r2SCAN on r2SCAN+rVV10 geometries run on clean Pd(111) surface, surface Pd atom (bonded to 9 Pd, and to C of the adsorbate; level with the adsorbate-free surface's top heavy atom; Pd-Pd 2.67 to 2.89 Å, Pd-adsorbate C 2.07 Å) beside intact adsorbed Ru(EtCp)2, coverage 0.95 per nm² (remark: partly dissociated, with a bond stretched by over 18%) finished: ground-state Bader charge of Pd = 0.09 e, Bader charge of Pd with the core hole (hole charge included) = 0.24 e